Simulation summary

Formula & Space group & System & Functional & Remark & Result \\
\hline
an isolated pair of neutral Br and Bi atoms & - & lowest electronic state found, spin-unrestricted & scalar-relativistic ωB97M-V & unlike r2SCAN's & number of spin-up minus spin-down electrons with the atoms 0.4 Å apart 2 \\
Ru adatom (single) on Ru(0001), top layer Ru_3W in composition & - & - & transition-state theory on PBEsol with r2SCAN+rVV10's prefactor & not checked against measurements; the added element's arrangement is assumed & Γ$_{hop}$ per path in the easiest direction at 25 °C 68 s⁻¹; Γ$_{hop}$ per path in the easiest direction at 100 °C 9900 s⁻¹; Γ$_{hop}$ per path in the easiest direction at 250 °C 2.9e+06 s⁻¹; Γ$_{hop}$ per path in the easiest direction at 400 °C 6.7e+07 s⁻¹ \\
As$_{2}$Se$_{3}$ & C2/m & C$_{As}$ defect, 4i lattice site, nearest-neighbour shell of 3 Se atoms, mean separation 2.47 Å & DD-RSH-CAM & this method missed its lab check & highest stable defect charge state 1 e; lowest charge state that is stable -1 e \\
bare Cu(111) & - & methanethiol adsorbed, 0.88 nm² cell, gas at 10 Pa & transition-state theory on r2SCAN+rVV10 & - & lg θ$_{eq}$ for molecular adsorption at 250 °C, with no reactions considered -4.1 \\
a-In–Ga–Zn–O with cation ratio In:Ga:Zn = 5:1:3 & - & Zn atom (bonded to 4 O at 1.96 to 2.05 Å), quenched, defect-free, sample ID 4 & r2SCAN with semicore states & such values missed their lab check; a learned potential made the glass & ⁶⁷Zn quadrupole coupling C_Q (eQV_zz/h) -8.1 MHz \\
zinc-blende InP & F-43m & vacancy of P, net spin 0 μB at charge +3 and 1 μB at charge +2 & r2SCAN & one charge is never the lowest (negative U); such values missed their lab check & E(q = +3, R$_{eq}$ of q = +2) − E(q = +3, R$_{eq}$ of q = +3) 0.49 eV; S (q = +3, from the q = +2 geometry) 53; effective phonon energy ħΩ in charge state +3, along the +3/+2 configuration coordinate 9 meV; E(q = +2, R$_{eq}$ of q = +3) − E(q = +2, R$_{eq}$ of q = +2) 0.46 eV; S (q = +2, from the q = +3 geometry) 51; effective phonon energy ħΩ in charge state +2, along the +3/+2 configuration coordinate 9 meV \\
the reaction W(CO)5* → W(CO)4* + CO* on Si-terminated tetragonal WSi2(112) & - & - & r2SCAN+rVV10//rev-vdW-DF2 & this method puts whole depositions too far uphill & ΔE$_{r}$ (each adsorbed species calculated separately) -0.35 eV \\
CuAu-ordered GaAlAs$_{2}$ & - & Ag$_{i}$ defect, ordered alloy, chemical potentials referenced to the elemental phases & r2SCAN with HSE06 band edges & a lower state may be missing; not checked against measurements & formation energy for E$_{F}$ in the middle of the band gap 2.08 eV; stable charge state q at midgap E$_{F}$ 1 e \\
bare Ir(111) surface & - & N atom (bonded to 2 H and C, and to Ir of the surface) of intact adsorbed aniline, surface coverage 0.98 nm⁻² & RPBE ΔSCF on r2SCAN+rVV10 geometries & not checked against measurements & core-level N 1s binding-energy shift (relative to N bonded to 2 H and C in gaseous aniline, after adding the adsorbate-free surface's work function) 0.47 eV \\
gaseous AlMe(CF3) & - & name: methyl(trifluoromethyl)aluminium & binary-encounter-Bethe (BEB) theory on Hartree-Fock orbitals with an ωB97M-V threshold & not checked against measurements & total electron-impact ionization cross section at 50 eV 8.77 Å²; total electron-impact ionization cross section at 70 eV 9.69 Å²; total electron-impact ionization cross section at 100 eV 9.82 Å²; total electron-impact ionization cross section at 200 eV 8.33 Å²; total electron-impact ionization cross section at 500 eV 5.20 Å²; total electron-impact ionization cross section at 1000 eV 3.24 Å² \\
elementary step Sc(CH$_{3}$CH(CH$_{2}$)CH$_{3}$)Cl$_{2}$* + H* → ScCl$_{2}$* + CH$_{3}$CH(CH$_{3}$)CH$_{3}$* over Al$_{3}$Sc(111) with mixed Al/Sc termination & - & - & optB88-vdW//rev-vdW-DF2 & this method puts whole depositions too far uphill & ΔE$_{r}$ (each adsorbed species calculated separately) -0.01 eV \\
ScNi$_{2}$Si$_{2}$ & I4/mmm & cell and coordinates from the r²SCAN meta-GGA & LAK & - & ⟨v$_{F}$⟩ 4.68 ×10⁵ m/s \\
rock-salt MgO & - & Ca$_{Mg}$ defect, neutral charge state & r2SCAN & - & d_Ca–O (6 nearest O) 2.22 angstrom; Ca–O stretching force constant for the 6 nearest O neighbors 5.1 eV/Å² \\
one Al atom on free-standing pristine monolayer WSe$_{2}$ in the 1H phase, under 6% biaxial tension & - & as adsorbed & r2SCAN+rVV10 & this method missed its lab check & distance from the sheet's mid-plane 3.33 angstrom \\
gaseous RhH2Cl & - & name: chlorodihydridorhodium & ωB97M-V without VV10//ωB97X-D3(BJ) & not checked against measurements; a species has a lower, rearranged form & isotropic static electronic polarizability 7.58 Å^3 \\
a-In–Ga–Zn–O with cation ratio In:Ga:Zn = 1:3:6 & - & O atom (bonded to 4 Zn; 2.53 Å from the defect) at interstitial H (charge -1; as H on metal; nearest metals Ga at 1.6 Å, Zn at 2.0 Å, Zn at 2.1 Å, Zn at 3.2 Å and Zn at 3.3 Å) & r2SCAN & not checked against measurements; a learned potential made the glass; usually not the lowest form at this charge; without the cell's charged background, about 0.2 eV higher per unit of positive charge; with the core hole its sign may differ & initial-state chemical shift of the O 1s binding energy from its mean in the defect-free film -0.35 eV; defect-induced initial-state shift in the O 1s binding energy of the same atom -0.40 eV \\
vanadium on W's site in free-standing monolayer WS2 (2H) under 2% biaxial compression & - & - & rev-vdW-DF2 & such values missed their lab check & (1-/0) defect level above the top of the valence band 0.52 eV; (1-/0) defect level below the bottom of the conduction band 1.36 eV; ε(0/-1) − E$_{vac}$ -5.33 eV \\
gaseous OsBr2 & - & name: osmium dibromide & CCSD(T)//ωB97X-D3(BJ) & not checked against measurements & IE_v 9.02 eV; adiabatic IE 9.01 eV; vertical electron affinity (VEA) 2.80 eV; adiabatic electron affinity E$_{ea}$ 2.85 eV; vertical detachment energy of the anion 2.89 eV \\
perovskite-phase BaTiO$_{3}$ with 1 calcium substituted for titanium and 1 oxygen vacancy for every 8 formula units & - & cell relaxed to zero stress, most favorable configuration found, in space group Pm, pseudocubic coordinate system with a ≤ b ≤ c & LDA & not checked against measurements; a lower form of the perovskite cell exists; functionals give different space groups; includes local shifts around the defects & average polar displacement of Ti along a 0.000 angstrom; site-averaged Ti polar displacement δ$_{b}$ 0.047 angstrom; mean Ti polar displacement ⟨u$_{c}$⟩ 0.057 angstrom \\
reaction Ni(acac)2(g) + AlI3(g) + 5/2 H2(g) → NiAl(s) + 2 CH3CCC(CH3)O(g) + 2 H2O(g) + 3 HI(g) & - & acac: acetylacetonate & RPBE//rev-vdW-DF2 & this method missed its lab check, putting depositions too far uphill & reaction energy without zero-point or thermal corrections 4.32 eV; ΔG at 200 °C with each gas at 1 bar 1.74 eV; ΔG at 300 °C with each gas at 1 bar 1.22 eV; ΔG at 400 °C with each gas at 1 bar 0.71 eV \\
gas-phase reaction AlEt2Cl → AlEt2 + Cl & - & - & a collision-limit estimate on ωB97M-V//PBE0-D3(BJ) & not checked against measurements & log10 of the upper-bound first-order rate constant (s⁻¹) in the high-pressure limit at 200 °C -40.8; log10 of the upper-bound first-order rate constant (s⁻¹) in the high-pressure limit at 300 °C -30.8; log10 of the upper-bound first-order rate constant (s⁻¹) in the high-pressure limit at 400 °C -23.7 \\
organosilicate glass (SiCOH) with one methyl group to three Si (modelled as Si30C10O55H30) & - & one HCl molecule, at one cell's bottleneck, in a ring of 13 Si and 13 O atoms, centred 1.07 Å from the nearest atom of the undisturbed glass, closest contact H to O 1.76 Å & transition-state theory on r2SCAN+rVV10 & not checked against measurements; the glass is a bond-switching model; may hold only below about 10^5 Pa; one of the path's saddles is unconfirmed, so the barrier may be too low; the top is approximate, as no saddle converged; uncertain by an order of magnitude or more; a real film may be far more permeable & log_10 of the 25 °C dilute-gas permeability through that cell, expressed in mol s⁻¹ m⁻¹ Pa⁻¹ -20.1 \\
β-Si3N4 & P63/m & Y on Si's site, charge -2, spin 1/2, about Cs symmetry, nucleus: Si with 4 N at 1.62 to 1.76 Å, 3.07 Å from the atom with the most spin, mean of 2 alike & PBEsol on HSE06 geometries & this charge is never the stable one & atomic spin population (Voronoi partitioning) 0.013 electrons \\
In$_{2}$O$_{3}$ in the amorphous phase & - & O atom (bonded to 4 In; 3.00 Å from the defect) at interstitial H (charge -1; as H on metal; nearest metals In at 1.7 Å, In at 2.0 Å, In at 3.0 Å, In at 3.1 Å and In at 3.1 Å) & r2SCAN & not checked against measurements; a learned potential made the glass; usually not the lowest form at this charge; includes a lasting rearrangement of the glass; without the cell's charged background, about 0.2 eV higher per unit of positive charge; with the core hole its sign may differ & initial-state chemical shift of the O 1s binding energy from its mean in the defect-free film 0.16 eV; defect-induced initial-state shift in the O 1s binding energy of the same atom 0.08 eV \\
dried a-SiO$_{2}$ with strained, exposed Si atoms and 1.4 free OH groups per nm² & - & S atom (bonded to 2 H, and to Si of the surface) of intact adsorbed H2S, surface coverage 0.69 nm⁻² & r2SCAN ΔSCF on r2SCAN+rVV10 geometries & not checked against measurements; one small patch, and a learned potential made the glass; the surface is metastable, as it has a lower form & S 2p3/2 binding energy shift relative to S bonded to 2 H in gas-phase H$_{2}$S 1.53 eV; S 2p3/2 XPS shift due to initial-state effects, relative to S with 2 bonded H neighbors in H$_{2}$S vapor 2.76 eV; final-state contribution to the S 2p3/2 core-level shift relative to S bonded to 2 H in gas-phase H$_{2}$S -1.23 eV \\
the gas-phase reaction Cu(hfac)2 + H2 → CuH(hfac) + Hhfac & - & hfac: hexafluoroacetylacetonato & transition-state theory on r2SCAN-D4//PBE0-D3(BJ) & not checked against measurements; the saddle lies below the separated products; oxidative addition wasn't searched & base-10 logarithm of the per-molecule reaction rate in s⁻¹ at 200 °C and p(co-reactant) = 100 Pa -7.8; base-10 logarithm of the per-molecule reaction rate in s⁻¹ at 300 °C and p(co-reactant) = 100 Pa -5.6; base-10 logarithm of the per-molecule reaction rate in s⁻¹ at 400 °C and p(co-reactant) = 100 Pa -4.1 \\
a free-standing (112) film of 8 cation layers cut from tetragonal (P42/nmc) Hf0.5Zr0.5O2 & - & indexed on a 3.6 × 3.6 × 5.2 Å cell, Hf and Zr in alternate planes, with 1 × (3 O replaced by 2 N) on each face per 37 Å² cell & LDA on r2SCAN+rVV10 geometries & not checked against measurements & total energy of the corresponding bulk phase relative to the bulk m-phase (P21/c) 84.7 meV per cation \\
elementary step RuF5* → RuF4* + F* on the Ru/Si-terminated (110) surface of RuSi in the CsCl structure type & - & - & harmonic transition-state theory on r2SCAN+rVV10//rev-vdW-DF2 & the same calculation in rev-vdW-DF2 missed its lab check on barriers & decadic logarithm of the forward rate coefficient in s⁻¹ at 200 °C 2.2; decadic logarithm of the forward rate coefficient in s⁻¹ at 300 °C 3.6; decadic logarithm of the forward rate coefficient in s⁻¹ at 400 °C 4.7; log10 of the reverse rate coefficient in s⁻¹ per surface site at 300 °C, for unit coverages of the reacting species 3.9; log10 of the reaction probability per gas-surface collision at 300 °C 0.0 \\
gas-phase reaction e + AsHF$_{2}$ → AsHF + F⁺ + 2e & - & - & ωB97M-V//ωB97X-D3(BJ) & not checked against measurements & 0 K thermochemical threshold energy 22.04 eV \\
hydroxylated ($\bar{1}$11) face of monoclinic-phase HfO$_{2}$ bearing 2.3 terminal and 2.3 bridging OH groups per square nanometer & - & O atom (bonded to Ru; one of 2 alike) of intact adsorbed RuO4, surface coverage 0.76 nm⁻² & r2SCAN on r2SCAN+rVV10 geometries & - & ground-state partial charge on O from Bader analysis -0.52 e; range of initial-state O 1s core-level shifts among like atoms (max − min) 0.13 eV \\
clean molybdenum (110) surface & - & ordered monolayer of the alkyne C20H38 (R-C≡CH → RCC* + ½ H2, R = octadecyl), surface density 3.58 molecules per nm², 1 in each cell & rev-vdW-DF2 & - & tail gauche bond count 0 per cell; average number of bonds between adsorbate and surface, N$_{b}$ 6 per molecule; average adsorbate–substrate bond length d(C–Mo) 2.21 angstrom \\
AlClI$_{3}$ adsorbed on the Al-terminated Al$_{3}$Ti(110) surface & - & - & optB88-vdW//rev-vdW-DF2 & the same calculation in rev-vdW-DF2 missed its lab check; a bond is so stretched that an adsorbate may be little more than its pieces & formation energy ΔE$_{f}$ with respect to solid aluminum and gaseous HCl, HI and H$_{2}$ -6.24 eV \\